First-principles data

Ga dangling bond (backed by two As and one O) with Ge in place of the Ga near the interface of Al2O3 on cation-terminated In0.5Ga0.5As(001), 0.3 Å from interface 2 on the In0.5Ga0.5As side, bottom cation-terminated In0.5Ga0.5As(001) surface in contact with Al2O3; TASK (remark: one site in one model; one charge is only metastable; the defect moves or rebonds away from this site; the same calculation in HSE06 missed its lab check); transition level above valence band of In0.5Ga0.5As (+2/+1): -0.19 eV; transition level above valence band of In0.5Ga0.5As (+1/0): -0.08 eV; transition level above valence band of In0.5Ga0.5As (0/-2): 1.27 eV
P vacancy (V_P) near the heterojunction of pseudomorphic In0.5Ga0.5As with InP(001), at a depth of 2.3 Å in the InP from interface 1; HSE06 (remark: one site in one model; a metastable level; this method missed its lab check); transition level above valence band of In0.5Ga0.5As (0/-1): 0.51 eV